Simulation summary

tetragonal Al2PAs (space group P-4m2), +1% uniaxial strain along [110] / DFT (PBEsol) / lattice parameter a 3.957 Å / c lattice constant 11.10 Å / crystallographic density D_x 3.055 g/cm^3 / avg. NN distance r_NN 2.409 Å / minimum distance from P to its nearest neighbors 2.387 Å / longest P bond length in the first coordination shell 2.388 Å
GaP, sheet / HSE06 hybrid DFT / ionisation energy 5.81 eV
CdSnAl4O8 (space group C2/m) / DFT (PBE) (remark: doubtful: it includes the strain energy of another functional's geometry) / ΔE_f -2.08 eV/atom
GaAlAs2 (space group P-4m2), -3% biaxial strain in the (001) plane / DFT (PBEsol) (remark: doubtful) / mean clamped-ion dielectric constant 11.45